{"formula": "SnGe", "sg": "Pmma", "xc": "r²SCAN", "longest center-to-vertex distance in the Sn coordination polyhedron [Å]": 2.784}
{"formula": "SnSiO₄", "sg": "Cmmm", "case": "-3% biaxial strain in the (001) plane", "xc": "r²SCAN", "longest center-to-vertex distance in the Sn coordination polyhedron [Å]": 2.012, "ε_zz (z normal to the (001) plane) [%]": 2.208}
{"formula": "IrSnTe₄", "sg": "C2/m", "case": "+3% uniaxial strain along [001]", "xc": "r²SCAN", "longest center-to-vertex distance in the Sn coordination polyhedron [Å]": 2.989, "mean transverse strain ε_trans [%]": -0.953}
{"formula": "SnPbGe₄", "sg": "Imm2", "xc": "r²SCAN", "longest center-to-vertex distance in the Sn coordination polyhedron [Å]": 2.854}
{"formula": "Ca₂Sn₃O₈", "sg": "C2/m", "case": "+1% uniaxial strain along [010]", "xc": "r²SCAN", "longest center-to-vertex distance in the Sn coordination polyhedron [Å]": 2.174, "mean transverse strain ε_trans [%]": -0.306}
{"formula": "Ca₂SnSe₂S", "sg": "Imm2", "case": "+0.75% biaxial strain in the (001) plane", "xc": "r²SCAN", "longest center-to-vertex distance in the Sn coordination polyhedron [Å]": 3.033, "ε_zz (z normal to the (001) plane) [%]": -0.476}
{"formula": "Si₂CSn", "sg": "Fmm2", "xc": "r²SCAN", "longest center-to-vertex distance in the Sn coordination polyhedron [Å]": 2.223}
{"formula": "SnSi₃", "sg": "Cm", "case": "+3% biaxial strain in the (001) plane", "xc": "HSE06", "longest center-to-vertex distance in the Sn coordination polyhedron [Å]": 2.630, "ε_zz (z normal to the (001) plane) [%]": -1.821}
{"formula": "PbCdSn₂Se₄", "sg": "Pmmm", "xc": "r²SCAN", "longest center-to-vertex distance in the Sn coordination polyhedron [Å]": 3.020}
{"formula": "BaCaAg₂Sn₂", "sg": "Imm2", "xc": "r²SCAN", "longest center-to-vertex distance in the Sn coordination polyhedron [Å]": 3.615}
{"formula": "Ag₁₀InSn", "sg": "C2/m", "case": "-3% biaxial strain in the (001) plane", "xc": "r²SCAN", "longest center-to-vertex distance in the Sn coordination polyhedron [Å]": 2.985, "ε_zz (z normal to the (001) plane) [%]": 4.982}
{"formula": "Sn₄SiGe₃", "sg": "Cm", "case": "+1% uniaxial strain along [001]", "xc": "r²SCAN", "longest center-to-vertex distance in the Sn coordination polyhedron [Å]": 2.848, "mean transverse strain ε_trans [%]": -0.201}
{"formula": "Sn2GeSi", "sg": "Pmm2", "case": "+1.5% biaxial strain in the (001) plane", "xc": "r²SCAN", "longest center-to-vertex distance in the Sn coordination polyhedron [Å]": 2.785, "ε_zz (z normal to the (001) plane) [%]": -1.232}
{"formula": "AgCuCdSnSeS₃", "sg": "P1", "case": "-3% biaxial strain in the (010) plane", "xc": "r²SCAN", "longest center-to-vertex distance in the Sn coordination polyhedron [Å]": 2.549, "ε_zz (z normal to the (010) plane) [%]": 3.770}
{"formula": "sodium tin bromide", "sg": "Cmc2₁", "case": "+1.5% biaxial strain in the (010) plane", "xc": "r2SCAN+rVV10", "longest center-to-vertex distance in the Sn coordination polyhedron [Å]": 3.283, "ε_zz (z normal to the (010) plane) [%]": -1.394}
{"formula": "Ca₂Ti₂SnSiO₁₀", "sg": "C2", "case": "+0.75% biaxial strain in the (010) plane", "xc": "HSE06", "longest center-to-vertex distance in the Sn coordination polyhedron [Å]": 1.924, "ε_zz (z normal to the (010) plane) [%]": -0.502}